First-principles data

PET-OMat-S (machine-learned potential) gives Mo2HfN3 (space group C2/m, no. 12) (-0.8% uniaxial deformation along [010]) a strain-induced change in total energy of 0.768 meV per atom and a uniaxial stress σ (positive in tension) of -2.793 GPa. SevenNet-0 (machine-learned potential) predicts that Fe2PtNi (space group Pmmm) (+3% biaxial strain in the (001) plane, other dimensions held) has a strain-induced change in total energy of 16.61 meV per atom and a mean in-plane stress (negative in compression) of 6.903 GPa. PET-MAD-S 1.6 (machine-learned potential) gives a two-dimensional (2D) nanosheet of PtPI (in-plane strain: +2%, biaxial) a strain-induced change in total energy of 7.917 meV per atom and an avg. in-plane σ_2D (tension > 0) of 1.608 N/m. DFT (LDA) gives trigonal Te (space group P3121) (-1% uniaxial strain along [11-20]) a strain-induced change in total energy of 0.480 meV per atom and a uniaxial stress σ (positive in tension) of -0.377 GPa. DFT-PBEsol gives AlInP2 (space group P-4m2, no. 115) (+2% (001) biaxial strain, out-of-plane dimension fixed) a strain-induced change in total energy of 9.332 meV per atom and a mean in-plane stress (negative in compression) of 3.153 GPa. PET-OMAD-S (machine-learned potential) gives Pt6AgZn (space group P4/mmm) (+1% uniaxial strain along [100]) a strain-induced change in total energy of 0.530 meV per atom and a uniaxial stress σ (positive in tension) of 1.146 GPa. DFT (LDA) predicts that AgCuS (space group Cmcm) (-3.6% biaxial strain in the (010) plane, other dimensions held) (remark: doubtful: it relaxed to a cell whose proportions differ from the given one's by over 8%) has a strain-induced change in total energy of 21.68 meV per atom and a mean in-plane stress (negative in compression) of -6.198 GPa. GFN1-xTB (tight binding) gives Ga3P2As (space group P3m1, no. 156) (+1.5% uniaxial deformation along [0001]) a strain-induced change in total energy of 1.758 meV per atom and a uniaxial stress σ (positive in tension) of 1.643 GPa. MACE-MPA-0 (machine-learned potential) gives Ca2Rb2AsSb (space group P4mm, no. 99) (+1% (001) biaxial strain) a strain-induced change in total energy of 0.779 meV per atom and a mean in-plane stress (negative in compression) of 0.329 GPa. CHGNet 0.3.0 (machine-learned potential) gives ZnMn4O8 (space group C2/m, no. 12) (+2.4% (001) biaxial strain) a strain-induced change in total energy of 8.303 meV per atom and a mean in-plane stress (negative in compression) of 4.642 GPa. GFN1-xTB (tight binding) gives MoSSe (space group P-6m2, no. 187) (+0.5% uniaxial deformation along [0001]) (remark: doubtful: it relaxed to a cell whose proportions differ from the given one's by over 8%) a strain-induced change in total energy of 0.124 meV per atom and a uniaxial stress σ (positive in tension) of 0.389 GPa. revPBE predicts that SnCsI2Br (space group P4/mmm, no. 123) (+1.6% (001) biaxial strain) (remark: doubtful) has a strain-induced change in total energy of 2.827 meV per atom. PET-OMat-S (machine-learned potential) predicts that Ni5PtCoFe (space group P4/mmm, no. 123) (+1.2% uniaxial deformation along [110]) has a strain-induced change in total energy of 1.222 meV per atom and a uniaxial stress σ (positive in tension) of 2.751 GPa. MEAM (force field) predicts that 21R-silicon carbide (space group R3m, no. 160) (+0.8% (10-10) biaxial strain) has a strain-induced change in total energy of 1.946 meV per atom and a mean in-plane stress (negative in compression) of 3.724 GPa. DFT-PBE predicts that a two-dimensional (2D) nanosheet of GeBi2Te4 (in-plane strain: +3%, biaxial) has a strain-induced change in total energy of 11.76 meV per atom and an avg. in-plane σ_2D (tension > 0) of 2.603 N/m. CHGNet 0.3.0 (machine-learned potential) predicts that layered perovskite distrontium ruthenate (-4.5% (001) biaxial strain) has a strain-induced change in total energy of 51.66 meV per atom and a mean in-plane stress (negative in compression) of -15.63 GPa. DFT (LDA) gives FeCoPt2B4 (space group Pm) (-0.8% biaxial strain in the (100) plane) a strain-induced change in total energy of 1.271 meV per atom and a mean in-plane stress (negative in compression) of -2.947 GPa. DFT-PBE gives lanthanum aluminate (LaAlO3) (space group I4/mcm, no. 140) (+3% (001) biaxial strain, out-of-plane dimension fixed) a strain-induced change in total energy of 23.15 meV per atom and a mean in-plane stress (negative in compression) of 10.55 GPa. PET-OMAD-S (machine-learned potential) predicts that YLuO3 (space group P3m1) (-3% biaxial strain in the (0001) plane) has a strain-induced change in total energy of 7.352 meV per atom and a mean in-plane stress (negative in compression) of -4.013 GPa. DFT-r2SCAN predicts that BiCdBaF (space group P4/nmm, no. 129) (uniaxially strained by +2% along [001], zero transverse strain) has a strain-induced change in total energy of 1.458 meV per atom and a uniaxial stress σ (positive in tension) of 0.851 GPa. DFT-r2SCAN gives Ge2Sb2S5 (space group Cm, no. 8) (+1% (001) biaxial strain) a strain-induced change in total energy of 1.217 meV per atom and a mean in-plane stress (negative in compression) of 0.888 GPa. DFT (LDA) predicts that a two-dimensional (2D) nanosheet of GeBi2STe3 (uniaxially strained in-plane by +4.5%, normal to a shortest lattice vector) has a strain-induced change in total energy of 10.06 meV per atom and a uniaxial stress as force per unit width (positive for tension) of 3.489 N/m. optB86b-vdW gives cristobalite-type boron arsenate (space group I-4, no. 82) (-3% (001) biaxial strain) a strain-induced change in total energy of 4.487 meV per atom and a mean in-plane stress (negative in compression) of -1.811 GPa. DFT-PBE gives zinc aluminate spinel (+1.5% (001) biaxial strain) a strain-induced change in total energy of 3.369 meV per atom and a mean in-plane stress (negative in compression) of 3.800 GPa. DFT-r2SCAN predicts that magnesium metasilicate (MgSiO3) (space group R3c, no. 161) (-2.4% uniaxial deformation along [1-100]) has a strain-induced change in total energy of 6.607 meV per atom and a uniaxial stress σ (positive in tension) of -10.65 GPa. DFT-PBE predicts that IGZO (InGaZnO4) (space group R3m, no. 160) (+1.5% (0001) biaxial strain, out-of-plane dimension fixed) has a strain-induced change in total energy of 5.779 meV per atom and a mean in-plane stress (negative in compression) of 4.905 GPa. DFT-PBEsol gives Bi4PO4I (space group C2/m, no. 12) (+0.75% (001) biaxial strain) a strain-induced change in total energy of 0.766 meV per atom and a mean in-plane stress (negative in compression) of 1.012 GPa. DFT-PBEsol gives SnGeSi4 (space group Imm2, no. 44) (-2.25% (001) biaxial strain) a strain-induced change in total energy of 10.36 meV per atom and a mean in-plane stress (negative in compression) of -3.322 GPa. DFT-r2SCAN gives GaScP2O8 (space group P-4, no. 81) (+2% (001) biaxial strain) a strain-induced change in total energy of 1.036 meV per atom and a mean in-plane stress (negative in compression) of 0.494 GPa. rigid-ion Morse (force field) predicts that tetragonal zirconia (-3% uniaxial deformation along [001]) (remark: doubtful: this method may have relaxed the cell to another structure than the given one) has a strain-induced change in total energy of 20.57 meV per atom and a uniaxial stress σ (positive in tension) of -20.20 GPa. MACE-MPA-0 (machine-learned potential) predicts that AlGa3In2N6 (space group Cm, no. 8) (+0.75% (100) biaxial strain) has a strain-induced change in total energy of 1.440 meV per atom and a mean in-plane stress (negative in compression) of 2.350 GPa. DFT (LDA) predicts that Zn2MgO3 (space group Imm2, no. 44) (-1.6% (001) biaxial strain) has a strain-induced change in total energy of 1.792 meV per atom and a mean in-plane stress (negative in compression) of -1.614 GPa.